First-principles data

We ran r2SCAN0 on ZrTe3O8 in Ia-3 and found that its high-frequency dielectric constant is 3.86. When fluorite-type SrCl2 in Fm-3m (on the r2SCAN+D4 structure) is calculated with DFT-r2SCAN, the high-frequency dielectric constant is 2.78. In the lab, it shows an electronic permittivity of 2.7 (fluorite, 80 K). When CdCl2-type nickelous chloride (structure relaxed with r2SCAN+rVV10) is calculated with DFT-HSE06 (remark: on the structure from r²SCAN+rVV10), the high-frequency dielectric constant is 3.61. When NaBa4Sb3O12 in Im-3m is calculated with DFT-PBE, the high-frequency dielectric constant is 4.41. When tetragonal HgIn2Te4 in I-42m, #121 is calculated with revPBE, the high-frequency dielectric constant is 10.8. In experiments on it, the electronic permittivity is 8.53 (defect stannite, single crystal, along c, 300 K, infrared reflectivity). We ran HSEsol on α-lithium iron(II) phosphate and found that its high-frequency dielectric constant is 2.97. When cubic scandium(III) fluoride is calculated with PBE+D3, the high-frequency dielectric constant is 2.23. We ran DFT-PBE on phenakite-type lithium orthomolybdate and found that its high-frequency dielectric constant is 2.82. When 2H-molybdenum(IV) selenide is calculated with r2SCANh, the high-frequency dielectric constant is 11.6. In the lab, it shows an electronic permittivity of 17.1 (2H, in the basal plane, infrared reflectivity). When cubic Sc2O3 in Ia-3 is calculated with r2SCAN0, the high-frequency dielectric constant is 3.75. When Sc2O3 (Ia-3) is measured, the electronic permittivity is 4 (square of refractive index). We ran r2SCAN0 on scheelite-type strontium molybdate(VI) in I41/a, #88 and found that its high-frequency dielectric constant is 3.22. We ran r2SCANh on w-aluminium nitride and found that its high-frequency dielectric constant is 4.09. In experiments on it, the electronic permittivity is 4.6. When B1 barium monoselenide is calculated with DFT-PBEsol, the high-frequency dielectric constant is 5.49. When it is measured, the electronic permittivity is 4.9 (rock-salt). When YAG (Y3Al5O12) in Ia-3d (on the r2SCAN structure) is calculated with DFT-PBEsol (remark: on the structure from r²SCAN), the high-frequency dielectric constant is 3.67. Experimentally, Y3Al5O12 (Ia-3d) has an electronic permittivity of 3.5 (garnet). We ran PBE+U on trigonal Mn4Nb2O9 in P-3c1, #165 and found that its high-frequency dielectric constant is 5.05. We ran PBE+U on triclinic zinc molybdenum oxide and found that its high-frequency dielectric constant is 3.61. We ran PBE0 on tarapacaite (dipotassium chromate) and found that its high-frequency dielectric constant is 2.54. We ran revPBE+D3 on spinel sodium wolframate and found that its high-frequency dielectric constant is 2.80. When tetragonal scheelite bismuth vanadium tetraoxide is calculated with HSE06+D3, the high-frequency dielectric constant is 5.96. We ran DFT (LDA) on orthorhombic copper metagermanate in Pmma, #51 and found that its high-frequency dielectric constant is 7.70. In experiments on it, the electronic permittivity is 3.5 (along x, axis labelled x in source).